Relaxed structures from a DFT study of these cases:
- a Ga vacancy with added 3 H near the interface of amorphous Al2O3 on β-Ga2O3(-201)
- a Ga vacancy near the interface of amorphous Al2O3 on β-Ga2O3(-201)

They can include metastable forms and reference structures, such as a clean host or a free molecule. Learned potentials proposed many of the starting structures, and made any amorphous part.

A periodic cell (Al48Ga59O162, charge +1, net moment 2 μB), relaxed in r2SCAN:
269
Lattice="10.5862 0 0 0.3246 10.5813 0 0 0 25.3893" pbc="T T T"
Al 0.477 9.929 0.011
Ga 5.987 8.684 0.112
Ga 3.691 6.661 0.187
Ga 9.899 2.243 0.343
Ga 7.841 0.143 0.401
Ga 1.706 4.231 0.444
O 3.395 4.859 0.798
O 5.463 6.941 0.754
O 7.623 9.073 1.019
O 1.001 2.665 1.079
O 6.227 4.024 1.143
O 0.418 5.517 1.054
O 8.413 6.137 1.13
O 4.78 9.95 1.079
O 9.605 0.463 1.166
O 6.675 1.434 1.245
O 3.897 1.909 1.221
O 2.625 7.693 1.254
O 10.507 8.483 1.278
O 1.865 10.424 1.292
O 8.829 3.381 1.383
Ga 6.47 5.879 1.987
Ga 4.36 3.76 2.061
Ga 3.232 9.269 2.138
Ga 2.102 1.594 2.217
Ga 1.058 7.182 2.214
Ga 8.713 8.009 2.154
Ga 5.092 0.78 2.39
Ga 9.404 4.94 2.444
Ga 7.298 2.891 2.459
Ga 10.869 10.1 2.61
O 2.785 3.208 3.14
O 4.961 5.304 3.105
O 7.144 7.342 3.124
O 9.913 6.703 3.234
O 3.342 0.372 3.274
O 5.534 2.514 3.293
O 7.698 4.623 3.341
O 2.088 6.025 3.392
O 4.31 8.18 3.378
O 1.51 8.818 3.384
O 9.289 9.421 3.431
O 0.655 1.065 3.47
O 10.539 3.922 3.546
O 6.479 10.243 3.482
O 8.35 1.757 3.584
Ga 3.796 6.493 3.913
Ga 1.676 4.357 4.038
Ga 6.011 8.517 3.976
Ga 7.827 0.08 4.111
Ga 10.039 2.254 4.124
Ga 3.235 0.476 5.131
Ga 5.427 2.619 5.137
Ga 9.777 6.867 5.101
Ga 7.616 4.738 5.185
Ga 1.405 8.927 5.228
O 4.932 0.946 5.68
O 7.103 3.064 5.746
O 9.308 5.192 5.724
O 0.871 7.25 5.718
O 3.098 9.391 5.717
O 3.682 6.583 5.823
O 2.104 1.679 5.932
O 4.27 3.81 5.863
O 1.524 4.47 5.909
O 6.467 5.922 5.942
O 8.634 8.023 5.941
O 5.888 8.673 5.856
O 7.732 0.225 5.953
O 9.912 2.379 5.976
O 10.827 10.149 5.955
Ga 4.882 5.369 6.833
Ga 2.727 3.209 6.873
Ga 1.92 6.217 6.94
Ga 4.112 8.337 6.941
Ga 6.297 10.427 6.878
Ga 0.553 1.096 6.973
Ga 8.171 1.997 6.952
Ga 10.319 4.12 6.977
Ga 7.072 7.47 6.953
Ga 9.271 9.559 6.964
O 3.187 4.945 7.882
O 5.282 7.082 7.94
O 2.531 7.745 7.941
O 7.453 9.191 7.949
O 4.748 9.926 7.886
O 9.362 0.765 7.963
O 6.639 1.355 7.96
O 0.959 2.878 7.964
O 8.721 3.562 7.993
O 0.403 5.623 8.019
O 1.612 0.053 8.19
O 8.109 6.405 8.227
O 10.313 8.512 8.19
O 3.762 2.233 8.257
O 5.828 4.289 8.275
Ga 9.816 6.843 8.731
Ga 3.298 0.472 8.803
Ga 5.535 2.502 8.764
Ga 7.563 4.753 8.801
Ga 1.441 8.964 8.809
Ga 3.684 4.458 9.552
Ga 9.164 0.931 9.804
Ga 0.807 3.006 9.809
Ga 5.058 7.309 9.814
Ga 7.187 9.389 9.794
O 4.005 8.649 10.308
O 8.884 9.86 10.317
O 0.238 1.388 10.438
O 6.818 7.673 10.385
O 2.444 3.532 10.463
O 4.647 5.634 10.506
O 5.749 0.039 10.572
O 3.071 0.713 10.633
O 7.92 2.087 10.57
O 5.204 2.863 10.584
O 10.115 4.142 10.555
O 9.883 6.973 10.635
O 1.055 9.257 10.565
O 7.465 4.917 10.683
Ga 9.989 8.885 11.462
Ga 1.337 0.203 11.648
Ga 8.544 3.552 11.601
Ga 4.481 9.869 11.613
Ga 6.389 1.478 11.657
Ga 3.477 2.358 11.717
Ga 10.557 5.553 11.658
Ga 7.771 6.674 11.716
Ga 5.67 4.566 11.788
O 1.712 7.361 11.927
O 1.897 1.86 12.635
O 8.559 8.193 12.571
O 10.632 10.263 12.636
O 4.736 1.219 12.717
O 6.89 3.294 12.715
O 4.096 3.934 12.663
O 1.246 4.781 12.745
O 2.907 9.801 12.744
O 7.509 0.452 12.821
O 9.053 5.468 12.785
O 6.316 6.082 12.775
O 0.893 7.637 12.811
O 5.698 8.909 12.799
O 9.654 2.627 12.855
O 3.487 6.857 13.097
Ga 0.783 3.072 13.346
Ga 9.202 0.913 13.36
Ga 2.972 5.192 13.402
Ga 7.375 9.349 13.399
Ga 5.131 7.321 13.525
Al 4.662 1.169 14.507
Al 6.864 3.377 14.52
Al 2.754 9.688 14.488
Al 9.094 5.543 14.604
O 6.287 1.758 14.968
O 4.446 10.126 14.983
O 1.248 0.284 15.134
O 8.513 3.903 15.056
O 9.08 1.025 15.2
O 0.81 3.068 15.222
O 5.642 4.524 15.187
O 2.821 4.926 15.197
O 10.76 5.881 15.151
O 3.528 2.276 15.336
O 7.978 6.703 15.331
O 7.278 9.509 15.252
O 5.334 7.407 15.377
O 2.232 8.299 15.448
O 9.987 8.737 15.603
Al 0.67 7.505 15.656
Al 6.396 6.065 15.897
Al 1.869 1.715 15.977
Al 4.06 3.868 16.049
Al 7.261 0.706 16.131
Al 9.526 2.735 16.234
Al 1.259 4.694 16.204
Al 5.517 9.095 16.213
Al 10.518 10.413 16.21
Al 8.371 8.375 16.466
O 5.648 0.217 17.049
O 7.899 2.309 17.044
O 0.087 1.484 17.096
O 10.369 4.134 17.187
O 1.241 7.01 17.302
O 8.679 10.275 17.268
O 2.569 4.144 17.397
O 6.831 5.263 17.4
O 6.727 8.171 17.38
Al 2.382 8.464 17.402
O 4.013 9.166 17.396
O 1.04 9.652 17.519
O 2.599 1.144 17.561
O 5.03 3.504 17.642
O 9.182 7.188 17.727
Al 4.112 0.271 17.931
Al 6.905 3.417 18.09
Al 1.051 0.617 18.323
Al 8.092 5.939 18.38
Al 3.745 4.125 18.69
Al 10.714 7.391 18.694
Al 7.777 0.564 18.844
Al 10.158 4.113 18.923
O 8.402 4.272 18.991
Al 6.633 8.313 19.146
O 6.604 1.938 19.175
O 2.249 8.042 19.407
O 4.138 5.577 19.623
O 10.681 5.754 19.553
O 4.372 0.495 19.686
O 7.444 6.823 19.748
O 7.558 9.661 19.742
O 0.453 2.891 19.84
O 4.964 8.362 19.758
O 9.153 0.721 19.883
O 10.329 8.609 19.912
O 1.178 0.248 19.972
O 3.466 2.968 19.995
Al 3.645 7.209 20.094
Al 5.203 2.101 20.297
Al 1.925 3.084 20.821
Al 1.252 9.179 20.809
Al 4.422 9.746 20.792
Al 10.516 1.306 20.924
Al 9.062 9.631 20.885
O 5.807 3.746 20.96
Al 5.009 5.31 21.329
Al 0.317 5.823 21.307
Al 7.97 6.502 21.413
O 1.648 4.665 21.67
O 2.911 9.431 21.735
O 9.233 5.247 21.829
O 4.075 6.871 21.779
O 0.955 7.339 21.929
O 8.66 8.038 21.911
O 10.603 10.252 21.909
O 5.409 1.501 21.983
O 1.56 1.849 21.962
O 6.389 6.243 22.087
O 5.526 9.349 22.104
O 9.492 2.222 22.233
O 8.152 10.563 22.317
Al 6.168 0.09 22.748
Al 5.612 3.16 22.769
O 4.282 4.417 22.757
Al 5.48 7.657 22.82
Al 8.895 3.747 22.899
Al 9.263 0.661 23.224
Al 2.642 4.76 23.168
O 7.201 3.718 23.488
Al 3.119 9.419 23.535
Al 1.748 1.725 23.681
Al 1.005 7.387 23.677
Al 8.639 8.297 23.665
O 6.929 7.975 23.973
O 3.073 0.537 24.079
O 2.07 3.409 24.153
O 2.2 6.147 24.187
O 9.895 7.046 24.194
O 4.27 8.159 24.171
O 1.537 8.964 24.225
O 0.248 1.028 24.351
O 5.284 2.432 24.408
O 9.776 4.158 24.39
O 9.425 9.73 24.391
O 6.224 10.511 24.501
O 8.277 1.673 24.661
Al 4.505 0.978 25.13
Al 6.84 2.885 25.139
Al 9.615 5.671 25.268

A periodic cell (Al48Ga59O162, charge +1, net moment 2 μB), relaxed in r2SCAN:
269
Lattice="10.5862 0 0 0.3246 10.5813 0 0 0 25.3893" pbc="T T T"
Al 0.475 9.921 0.012
Ga 5.986 8.676 0.111
Ga 3.689 6.653 0.186
Ga 9.898 2.233 0.344
Ga 7.84 0.135 0.402
Ga 1.705 4.222 0.445
O 3.394 4.851 0.798
O 5.462 6.932 0.752
O 7.622 9.064 1.018
O 1.001 2.655 1.079
O 6.228 4.016 1.142
O 0.417 5.508 1.053
O 8.413 6.129 1.13
O 4.779 9.941 1.079
O 9.605 0.453 1.167
O 6.674 1.425 1.244
O 3.896 1.9 1.222
O 2.624 7.684 1.255
O 10.507 8.474 1.278
O 1.865 10.414 1.293
O 8.83 3.373 1.382
Ga 6.47 5.87 1.985
Ga 4.36 3.751 2.06
Ga 3.232 9.259 2.139
Ga 2.102 1.584 2.219
Ga 1.058 7.172 2.216
Ga 8.713 7.999 2.153
Ga 5.092 0.771 2.39
Ga 9.405 4.931 2.443
Ga 7.299 2.881 2.459
Ga 10.87 10.09 2.612
O 2.785 3.198 3.141
O 4.962 5.295 3.104
O 7.144 7.332 3.123
O 9.914 6.692 3.235
O 3.343 0.362 3.275
O 5.535 2.505 3.291
O 7.699 4.613 3.34
O 2.088 6.014 3.393
O 4.31 8.169 3.377
O 1.51 8.807 3.387
O 9.289 9.41 3.43
O 0.656 1.054 3.471
O 10.54 3.912 3.545
O 6.48 10.232 3.48
O 8.352 1.747 3.582
Ga 3.797 6.482 3.914
Ga 1.676 4.346 4.04
Ga 6.011 8.506 3.973
Ga 7.828 0.07 4.109
Ga 10.04 2.244 4.125
Ga 3.239 0.461 5.133
Ga 5.429 2.608 5.135
Ga 9.781 6.853 5.103
Ga 7.619 4.727 5.184
Ga 1.408 8.912 5.232
O 4.936 0.935 5.676
O 7.106 3.051 5.742
O 9.31 5.178 5.726
O 0.875 7.235 5.721
O 3.101 9.376 5.718
O 3.684 6.568 5.824
O 2.108 1.659 5.944
O 4.272 3.795 5.863
O 1.526 4.454 5.91
O 6.471 5.91 5.944
O 8.643 8.009 5.949
O 5.892 8.66 5.852
O 7.737 0.211 5.95
O 9.916 2.367 5.976
O 10.832 10.135 5.96
Ga 4.885 5.355 6.835
Ga 8.175 1.985 6.945
Ga 2.729 3.194 6.875
Ga 1.925 6.201 6.944
Ga 4.114 8.323 6.941
Ga 6.302 10.413 6.87
Ga 0.559 1.076 6.984
Ga 10.323 4.105 6.978
Ga 7.074 7.457 6.955
Ga 9.279 9.545 6.971
O 3.191 4.924 7.883
O 5.282 7.068 7.938
O 2.536 7.726 7.945
O 7.452 9.177 7.945
O 4.752 9.917 7.878
O 9.364 0.756 7.959
O 6.648 1.338 7.959
O 0.96 2.861 7.967
O 8.724 3.548 7.996
O 0.406 5.608 8.021
O 1.611 0.027 8.211
O 8.115 6.397 8.235
O 10.324 8.506 8.207
O 3.764 2.219 8.265
O 5.839 4.269 8.266
Ga 9.825 6.834 8.731
Ga 3.303 0.452 8.81
Ga 5.543 2.485 8.76
Ga 7.566 4.743 8.802
Ga 1.459 8.935 8.844
Ga 3.693 4.416 9.549
Ga 9.147 0.941 9.794
Ga 0.802 2.991 9.813
Ga 5.037 7.294 9.812
Ga 7.162 9.382 9.784
O 3.997 8.658 10.277
O 8.862 9.868 10.289
O 0.229 1.368 10.431
O 6.797 7.667 10.384
O 2.437 3.516 10.468
O 4.658 5.607 10.484
O 5.733 0.035 10.569
O 3.057 0.698 10.641
O 7.907 2.09 10.568
O 5.194 2.856 10.577
O 10.113 4.136 10.557
O 9.903 6.977 10.64
O 1.072 9.188 10.613
O 7.467 4.918 10.686
Ga 9.957 8.896 11.422
Ga 8.537 3.554 11.601
Ga 4.461 9.853 11.612
Ga 1.326 0.181 11.654
Ga 6.373 1.475 11.653
Ga 3.462 2.344 11.722
Ga 10.565 5.552 11.655
Ga 7.748 6.669 11.719
Ga 5.658 4.562 11.79
O 1.34 7.357 12.484
O 8.529 8.205 12.541
O 1.882 1.842 12.639
O 10.597 10.275 12.607
O 4.726 1.216 12.718
O 6.883 3.296 12.714
O 4.091 3.915 12.666
O 1.238 4.754 12.742
O 7.486 0.449 12.819
O 9.057 5.484 12.786
O 6.298 6.079 12.782
O 5.67 8.901 12.801
O 2.896 9.785 12.758
O 9.638 2.624 12.856
O 3.495 6.815 12.914
Ga 0.77 3.054 13.349
O 0.608 7.851 13.345
Ga 9.177 0.913 13.362
Ga 2.963 5.186 13.378
Ga 7.347 9.346 13.396
Ga 5.082 7.313 13.517
Al 4.655 1.181 14.506
Al 6.855 3.383 14.519
Al 2.755 9.703 14.505
Al 9.087 5.546 14.606
O 6.28 1.765 14.969
O 4.443 10.141 14.99
O 1.239 0.288 15.137
O 8.505 3.908 15.055
O 9.07 1.026 15.201
O 0.803 3.07 15.224
O 5.632 4.531 15.182
O 2.815 4.95 15.18
O 10.75 5.875 15.168
O 7.267 9.509 15.25
O 3.517 2.287 15.331
O 7.968 6.71 15.325
O 5.308 7.408 15.365
O 2.257 8.299 15.461
Al 0.674 7.516 15.632
O 9.979 8.743 15.63
Al 6.384 6.074 15.891
Al 1.862 1.721 15.979
Al 4.049 3.881 16.041
Al 7.251 0.711 16.133
Al 9.518 2.739 16.236
Al 1.25 4.702 16.201
Al 5.507 9.1 16.212
Al 10.502 10.416 16.227
Al 8.362 8.373 16.466
O 7.89 2.314 17.04
O 5.645 0.221 17.052
O 0.076 1.487 17.1
O 10.365 4.132 17.19
O 1.228 7.02 17.294
O 8.667 10.282 17.272
O 2.57 4.156 17.383
O 6.82 5.266 17.393
O 6.713 8.167 17.374
Al 2.378 8.466 17.412
O 4.008 9.174 17.401
O 1.041 9.661 17.522
O 2.595 1.154 17.562
O 5.023 3.505 17.635
O 9.163 7.185 17.73
Al 4.108 0.277 17.931
Al 6.894 3.416 18.086
Al 1.048 0.624 18.325
Al 8.077 5.935 18.379
Al 3.739 4.125 18.685
Al 10.698 7.387 18.685
Al 7.767 0.563 18.848
Al 10.147 4.111 18.925
O 8.391 4.271 18.988
Al 6.624 8.311 19.142
O 6.596 1.938 19.173
O 2.25 8.042 19.404
O 4.133 5.575 19.621
O 10.674 5.752 19.551
O 4.365 0.495 19.688
O 7.43 6.819 19.748
O 7.551 9.656 19.741
O 0.445 2.889 19.839
O 4.959 8.361 19.757
O 9.144 0.718 19.885
O 10.325 8.605 19.907
O 1.173 0.248 19.973
O 3.458 2.969 19.99
Al 3.642 7.206 20.094
Al 5.197 2.1 20.297
Al 1.918 3.082 20.819
Al 1.248 9.175 20.805
Al 4.417 9.744 20.791
Al 10.51 1.302 20.925
Al 9.057 9.626 20.883
O 5.8 3.742 20.96
Al 5.003 5.306 21.329
Al 0.311 5.822 21.304
Al 7.963 6.497 21.411
O 1.641 4.663 21.669
O 2.906 9.428 21.734
O 9.228 5.242 21.826
O 4.071 6.868 21.778
O 0.951 7.336 21.926
O 8.657 8.032 21.908
O 10.598 10.246 21.907
O 5.406 1.497 21.982
O 1.556 1.847 21.962
O 6.384 6.237 22.088
O 5.521 9.345 22.104
O 9.488 2.217 22.234
O 8.148 10.556 22.318
Al 6.164 0.086 22.748
Al 5.608 3.155 22.77
O 4.276 4.412 22.757
Al 5.477 7.653 22.82
Al 8.892 3.742 22.898
Al 9.259 0.655 23.224
Al 2.636 4.754 23.168
O 7.198 3.711 23.487
Al 3.116 9.414 23.534
Al 1.745 1.72 23.68
Al 1.002 7.382 23.675
Al 8.636 8.291 23.662
O 6.926 7.971 23.971
O 3.07 0.532 24.079
O 2.065 3.404 24.153
O 2.197 6.142 24.186
O 9.893 7.04 24.192
O 4.267 8.153 24.17
O 1.535 8.958 24.225
O 0.246 1.021 24.35
O 5.281 2.426 24.408
O 9.773 4.154 24.387
O 9.423 9.723 24.39
O 6.221 10.505 24.501
O 8.276 1.665 24.661
Al 4.502 0.971 25.129
Al 6.839 2.877 25.138
Al 9.615 5.665 25.267

A periodic cell (Al48Ga59O162, net moment 1 μB), relaxed in r2SCAN:
269
Lattice="10.5862 0 0 0.3246 10.5813 0 0 0 25.3893" pbc="T T T"
Al 0.469 9.926 0.013
Ga 5.982 8.682 0.114
Ga 3.682 6.663 0.19
Ga 9.89 2.24 0.342
Ga 7.832 0.142 0.403
Ga 1.698 4.231 0.447
O 3.388 4.859 0.798
O 5.457 6.939 0.754
O 7.617 9.071 1.018
O 0.994 2.662 1.077
O 6.219 4.025 1.147
O 0.408 5.515 1.053
O 8.406 6.134 1.129
O 4.773 9.952 1.083
O 9.598 0.46 1.165
O 6.669 1.435 1.249
O 3.889 1.909 1.227
O 2.616 7.696 1.257
O 10.5 8.483 1.279
O 1.858 10.425 1.294
O 8.818 3.38 1.378
Ga 6.465 5.878 1.99
Ga 4.354 3.762 2.064
Ga 3.224 9.272 2.147
Ga 2.093 1.596 2.224
Ga 1.05 7.186 2.223
Ga 8.707 8.011 2.157
Ga 5.084 0.784 2.402
Ga 9.398 4.939 2.446
Ga 7.292 2.89 2.467
Ga 10.861 10.105 2.613
O 2.775 3.213 3.138
O 4.952 5.307 3.102
O 7.137 7.344 3.121
O 9.905 6.705 3.234
O 3.334 0.376 3.281
O 5.528 2.519 3.299
O 7.692 4.624 3.34
O 2.083 6.022 3.386
O 4.308 8.179 3.372
O 1.5 8.822 3.388
O 9.28 9.426 3.429
O 0.645 1.069 3.471
O 10.535 3.918 3.542
O 6.48 10.242 3.477
O 8.349 1.756 3.584
Ga 3.79 6.495 3.917
Ga 1.669 4.358 4.047
Ga 6.006 8.519 3.98
Ga 7.822 0.082 4.127
Ga 10.033 2.256 4.143
Ga 3.226 0.487 5.146
Ga 5.421 2.628 5.149
Ga 9.765 6.874 5.107
Ga 7.607 4.746 5.19
Ga 1.39 8.94 5.237
O 4.932 0.949 5.667
O 7.103 3.068 5.743
O 9.304 5.192 5.715
O 0.866 7.254 5.702
O 3.091 9.392 5.702
O 3.672 6.585 5.817
O 2.086 1.688 5.934
O 4.255 3.816 5.863
O 1.516 4.473 5.911
O 6.449 5.937 5.915
O 8.624 8.038 5.935
O 5.886 8.683 5.851
O 7.726 0.237 5.963
O 9.903 2.386 5.99
O 10.813 10.163 5.959
Ga 4.877 5.375 6.834
Ga 2.715 3.21 6.892
Ga 1.905 6.226 6.937
Ga 7.059 7.48 6.949
Ga 4.103 8.347 6.937
Ga 6.294 10.443 6.892
Ga 0.543 1.104 7.002
Ga 8.162 2.008 6.979
Ga 10.31 4.128 6.991
Ga 9.265 9.567 6.987
O 3.172 4.956 7.879
O 5.273 7.092 7.924
O 2.526 7.748 7.927
O 4.736 9.94 7.858
O 9.353 0.772 7.984
O 6.619 1.382 7.962
O 0.947 2.894 7.983
O 8.716 3.576 8.004
O 0.387 5.639 8.01
O 7.454 9.205 7.956
O 1.612 0.043 8.182
O 3.751 2.219 8.242
O 8.089 6.398 8.189
O 10.318 8.503 8.181
O 5.826 4.298 8.252
Ga 9.784 6.845 8.738
Ga 3.294 0.463 8.816
Ga 5.505 2.525 8.773
Ga 7.547 4.76 8.812
Ga 1.444 8.957 8.826
Ga 3.629 4.531 9.573
Ga 9.183 0.927 9.845
Ga 0.784 3.048 9.844
Ga 5.052 7.343 9.804
Ga 7.222 9.399 9.818
O 4.017 8.712 10.248
O 8.925 9.844 10.333
O 0.264 1.398 10.431
O 6.806 7.685 10.364
O 2.447 3.538 10.461
O 4.657 5.663 10.484
O 5.776 0.056 10.576
O 3.086 0.735 10.635
O 7.957 2.106 10.601
O 5.217 2.872 10.594
O 10.147 4.205 10.624
O 9.732 6.943 10.606
O 1.104 9.227 10.578
O 7.444 4.915 10.682
Ga 10.048 8.839 11.493
Ga 8.572 3.598 11.64
Ga 4.487 9.888 11.603
Ga 1.349 0.192 11.658
Ga 6.407 1.502 11.664
Ga 3.482 2.378 11.731
Ga 7.77 6.684 11.693
Ga 5.671 4.576 11.786
Ga 10.565 5.656 11.775
O 0.494 7.448 12.549
O 1.907 1.86 12.639
O 8.512 8.201 12.564
O 10.634 10.289 12.616
O 4.749 1.245 12.725
O 6.887 3.3 12.727
O 4.087 3.972 12.656
O 2.945 9.833 12.749
O 7.496 0.456 12.841
O 1.257 4.755 12.771
O 8.999 5.411 12.815
O 6.287 6.105 12.752
O 5.665 8.914 12.794
O 9.657 2.624 12.886
O 3.412 6.903 12.953
Ga 9.199 0.906 13.364
Ga 0.792 3.064 13.361
Ga 2.951 5.245 13.393
Ga 7.345 9.344 13.39
Ga 5.053 7.318 13.487
O 1.09 7.834 13.643
Al 4.66 1.162 14.508
Al 6.847 3.36 14.525
Al 2.758 9.649 14.486
Al 9.075 5.495 14.634
O 6.285 1.745 14.995
O 4.451 10.127 15.005
O 1.247 0.242 15.139
O 8.486 3.859 15.103
O 9.077 0.993 15.211
O 0.815 3.034 15.241
O 5.627 4.513 15.185
O 2.813 4.945 15.196
O 10.726 5.803 15.201
O 7.278 9.486 15.249
O 3.523 2.269 15.333
O 7.968 6.678 15.339
O 5.313 7.396 15.346
Al 0.759 7.459 15.532
O 2.357 8.3 15.561
O 10.022 8.683 15.629
Al 6.374 6.061 15.886
Al 1.871 1.68 15.969
Al 4.042 3.868 16.038
Al 7.274 0.659 16.12
Al 1.241 4.674 16.219
Al 5.51 9.074 16.212
Al 10.524 10.36 16.223
Al 9.528 2.686 16.254
Al 8.387 8.328 16.447
O 5.678 0.193 17.077
O 0.091 1.44 17.104
O 7.913 2.239 17.105
O 10.364 4.077 17.212
O 1.238 6.982 17.275
O 8.693 10.226 17.262
O 2.57 4.135 17.397
O 6.811 5.24 17.391
O 6.719 8.13 17.365
Al 2.4 8.436 17.406
O 4.043 9.152 17.445
O 1.048 9.618 17.545
O 2.612 1.124 17.559
O 5.022 3.482 17.641
O 9.157 7.159 17.735
Al 4.13 0.258 17.936
Al 6.893 3.393 18.09
Al 1.069 0.584 18.318
Al 8.061 5.923 18.376
Al 10.703 7.378 18.649
Al 3.743 4.111 18.688
Al 7.771 0.573 18.807
Al 10.136 4.103 18.936
O 8.38 4.264 19
Al 6.629 8.308 19.127
O 6.587 1.935 19.196
O 2.257 8.026 19.419
O 10.675 5.745 19.548
O 4.142 5.561 19.631
O 4.363 0.488 19.7
O 7.42 6.811 19.747
O 7.551 9.659 19.723
O 4.973 8.344 19.78
O 9.135 0.713 19.878
O 0.431 2.889 19.864
O 10.326 8.589 19.898
O 1.171 0.243 19.976
O 3.456 2.964 20.004
Al 3.651 7.194 20.096
Al 5.191 2.092 20.309
Al 1.913 3.08 20.826
Al 1.247 9.16 20.793
Al 4.415 9.732 20.793
Al 10.503 1.298 20.914
Al 9.053 9.627 20.858
O 5.798 3.736 20.981
Al 5.004 5.3 21.338
Al 0.309 5.824 21.296
Al 7.959 6.496 21.405
O 1.64 4.665 21.674
O 2.902 9.424 21.738
O 9.225 5.243 21.827
O 4.067 6.859 21.788
O 0.945 7.336 21.93
O 8.65 8.032 21.901
O 10.59 10.243 21.901
O 5.397 1.496 21.999
O 1.556 1.844 21.968
O 6.384 6.236 22.096
O 5.51 9.345 22.117
O 9.48 2.215 22.234
O 8.141 10.548 22.319
Al 6.159 0.084 22.753
Al 5.604 3.154 22.781
O 4.274 4.414 22.772
Al 5.473 7.65 22.823
Al 8.887 3.743 22.897
Al 9.256 0.65 23.216
Al 2.633 4.759 23.17
O 7.196 3.714 23.497
Al 3.112 9.416 23.534
Al 1.742 1.722 23.684
Al 0.994 7.385 23.676
Al 8.63 8.299 23.652
O 6.922 7.975 23.973
O 3.067 0.533 24.086
O 2.061 3.408 24.156
O 2.188 6.146 24.19
O 9.885 7.045 24.192
O 4.261 8.154 24.175
O 1.53 8.961 24.227
O 0.241 1.023 24.351
O 5.279 2.428 24.419
O 9.769 4.157 24.387
O 9.42 9.725 24.39
O 6.22 10.508 24.508
O 8.27 1.667 24.662
Al 4.498 0.973 25.139
Al 6.837 2.882 25.149
Al 9.607 5.67 25.267
